Computed values

Q: What does PBEsol ΔSCF on r2SCAN+rVV10 geometries give for a surface Ru atom (bonded to O and 9 Ru, and to Br of the adsorbate; 1.1 Å below the adsorbate-free surface's top heavy atom; one of 2 alike) beside intact adsorbed TiBr4 on (2×2)-O_hcp/Ru(0001) at θ_O = 0.25 (coverage 0.99 per nm²) (remark: its lab check passed, but had no case like this; partly dissociated, with a bond stretched by over 18%; at best metastable, as a reacted form is lower; a bond of the surface opens)?
A: The Ru 3d5/2 binding energy (referenced to the Fermi level, calibrated to one measured line) is 280.11 eV and the XPS chemical shift of Ru 3d5/2 from the substrate component is 0.11 eV.